Calculated properties

According to r²SCAN+rVV10, MgCp2 adsorbed on α-cristobalite SiO2(101) with 4.9 F per nm² (molecular adsorption, coverage 0.61 nm⁻²) (remark: not checked against measurements) has an Ead (negative values indicate attraction to the surface) of -0.46 eV. According to LAK, substitutional F on the O site in the Ti₃AlC(001)/m-HfO₂(001)/Ti₃AlC(001) metal–insulator–metal stack (in the m-HfO₂ dielectric, 5.4 Å from the terminating plane of the electrode at interface 1, first shell of 3 Hf, density per area 7.5×10¹³ cm⁻²) (remark: one site in one model; far spins add noise; not checked against measurements) has a ΔEf at the gate-electrode Fermi level, F₂ and O₂ molecules as references of 0.88 eV. According to PBEsol ΔSCF on r²SCAN+rVV10 geometries, a surface O atom (bonded to 2 La, and to Zr of the adsorbate; 0.1 Å below the adsorbate-free surface's top heavy atom) beside the adsorbed product of the step O-H* + O-Zr(C5H5)(NMe2)2* → (O)2Zr(C5H5)(NMe2)* + HNMe2 (earlier: ZrCp(NMe2)3 binds at O-H and loses NMe2 as HNMe2) on La₂O₃(0001) (hexagonal, hydroxylated, 10.0 OH/nm²) (at a coverage of 0.83/nm²) (remark: its lab check passed, but had no case like this; one of several forms of this termination; the surface is metastable, as it has a lower form; the product may have lower forms; a little less sure, as it converged slowly) has a binding energy Eb of the oxygen 1s level with respect to the vacuum level of the surface without adsorbates (calibrated to one measured line) of 532.63 eV. According to HSE06 on r²SCAN geometries, an In atom (bonded to 5 O; 3.43 Å from the defect) at an O vacancy with one H 4.2 Å away (charge -1; as H on metal; the missing O was bonded to 2 In and 1 Zn; the metals nearest to the vacant site are In at 1.6 Å, In at 1.8 Å, Zn at 2.2 Å, Zn at 2.6 Å and In at 3.4 Å) in amorphous InGaZnO4 of low density (5.24 g/cm³) (remark: such values missed their lab check, which had only other elements; a learned potential made the glass; metals trap two of the electrons, and in HSE06 such forms are almost never as stable as charge +1) has a ¹¹⁵In nuclear quadrupole coupling constant (C_Q) of 110 MHz.